Simulation summary

Q: What does GGA-PBEsol give for BaPbRu2O6 in P4/mmm?
A: The spin polarization near the Fermi level is 3.63 %.

Q: What does GGA-PBE give for magnetite (Fe3O4) in Fd-3m, #227 (under biaxial strain of +0.8% in the (001) plane) (remark: doubtful: the average over energy may be far from the value at the Fermi level itself, and can even change the other way)?
A: The spin polarization near the Fermi level is -70.59 %.

Task: estimate the GGA-PBE result for tetragonal Au3 Fe2 in I4/mmm, #139 (remark: doubtful).
Answer: spin polarization near the Fermi level -65.31 %

Task: estimate the GGA-PBEsol result for monoclinic Co1 O2 Zn1 in Cm, #8 (-3% equibiaxial strain in (001), other strain components zero).
Answer: spin polarization near the Fermi level -81.15 %, largest on-site spin moment 2.491 Bohr magnetons and mean in-plane normal stress in the tension-positive convention -7.635 GPa

Task: estimate the vdW-DF result for a sheet of S2 V1.
Answer: spin polarization near the Fermi level 43.78 %

Task: estimate the GGA-PBEsol result for tetragonal Al1 Ce1 Sn1 in I41md, #109 (-2.4% equibiaxial strain in (001), other strain components zero).
Answer: spin polarization near the Fermi level 80.60 %, largest on-site spin moment 0.736 Bohr magnetons, energy relative to the unstrained structure 14.19 meV/atom and mean in-plane normal stress in the tension-positive convention -4.072 GPa

Q: What does r²SCAN give for orthorhombic Hf1 Nb2 O8 V1 in Cmmm, #65?
A: The spin polarization near the Fermi level is 84.54 % and the largest on-site spin moment is 1.863 Bohr magnetons.

Task: estimate the r²SCAN result for tetragonal O6 Ru1 Sr2 Zr1 in I4/m, #87 (under biaxial strain of -3% in the (001) plane).
Answer: spin polarization near the Fermi level -100 %, largest on-site spin moment 1.451 Bohr magnetons and mean in-plane normal stress in the tension-positive convention -10.54 GPa

Task: estimate the GGA-PBEsol result for hexagonal Co9 Ir1 Rh2 in P-62m, #189 (+2.25% equibiaxial strain in (0001), other strain components zero).
Answer: spin polarization near the Fermi level -35.08 % and largest on-site spin moment 1.821 Bohr magnetons

Task: estimate the LDA result for Mn2Co4GeSb in R-3m (-1% biaxial strain in the (0001) plane).
Answer: spin polarization near the Fermi level -28.92 %, largest on-site spin moment 3.008 Bohr magnetons, energy relative to the unstrained structure 3.113 meV/atom and mean in-plane normal stress in the tension-positive convention -3.968 GPa

Q: What does GGA-PBE give for Ir2NbMoO8 in Pm?
A: The spin polarization near the Fermi level is 27.65 %.

Task: estimate the WC result for CsCl-type TiCo.
Answer: spin polarization near the Fermi level 26.11 %

Task: estimate the GGA-PBEsol result for tetragonal Fe2 Pd1 in I4/mmm, #139 (remark: doubtful).
Answer: spin polarization near the Fermi level -59.82 %

Q: What does GGA-PBE give for a sheet of Mo1 Se6 Ta1 Zr1?
A: The spin polarization near the Fermi level is -6.73 % and the largest on-site spin moment is 0.768 Bohr magnetons.

Q: What does GGA-PBE give for FeIrNi2 in Pmm2?
A: The spin polarization near the Fermi level is -1.16 % and the largest on-site spin moment is 2.930 Bohr magnetons.

Q: What does GGA-PBEsol give for a sheet of Se4 Sn1 V1 (remark: doubtful)?
A: The spin polarization near the Fermi level is 30.00 % and the largest on-site spin moment is 0.550 Bohr magnetons.

Q: What does GGA-PBE give for tetragonal Al2 Co2 Pt1 in I4/mmm, #139?
A: The spin polarization near the Fermi level is -60.06 % and the largest on-site spin moment is 1.276 Bohr magnetons.

Q: What does r²SCAN+rVV10 give for tetragonal Ir5 Ni1 Ti4 in P4/mmm, #123?
A: The spin polarization near the Fermi level is -19.93 %.

Q: What does GGA-PBE give for rhombohedral H1 Mn2 N1 in R-3m, #166 (at the lattice parameters of Mn2NF) (remark: doubtful)?
A: The spin polarization near the Fermi level is 7.52 %.

Q: What does revPBE give for cubic BaRuO3?
A: The spin polarization near the Fermi level is -0.25 %.

Task: estimate the GGA-PBEsol result for trigonal As2 Mn2 Sr1 in P-3m1, #164 (remark: not the ground state; doubtful).
Answer: spin polarization near the Fermi level 1.61 %

Q: What does optB88-vdW give for a sheet of Br2 Fe1 (at the lattice parameters of CuBr2)?
A: The spin polarization near the Fermi level is -91.46 % and the largest on-site spin moment is 3.460 Bohr magnetons.

Task: estimate the PW91 result for hexagonal Cr1 Sn2 in P6422, #181 (remark: not the ground state; doubtful).
Answer: spin polarization near the Fermi level 13.14 %

Task: estimate the GGA-PBE result for a sheet of VSe2.
Answer: spin polarization near the Fermi level -9.25 % and mean 2D Young's modulus 66.47 N/m